monoclinic GeO2 (001) surface, slab thickness = 9.6 Å; PBEsol; surface energy: 1.29 J/m2
Mo4VTa5 (110) surface [P4/mmm, #123], slab thickness = 6.8 Å; WC (remark: doubtful: it includes the strain energy of another functional's geometry); surface energy: 3.09 J/m2
PdMoTiZr (110) surface [F-43m, #216], slab thickness = 4.5 Å; r2SCAN; surface energy: 1.92 J/m2
AgH3NBr (010) surface [P2_1/m, #11], slab thickness = 14.8 Å; vdW-DF2 (remark: doubtful: it includes the strain energy of another functional's geometry); surface energy: 0.17 J/m2